Simulation summary

crystal, system, method, remark, maximum Hirshfeld spin population on a single terminal H atom bonded to the central Sb, Hirshfeld spin population on the NEtMe ligand
gaseous SbH2(NEtMe)⁻, "doublet, anion of: (ethylmethylamido)dihydridoantimony", ωB97X-D3(BJ), the ion is at best metastable, 0.09, 0.28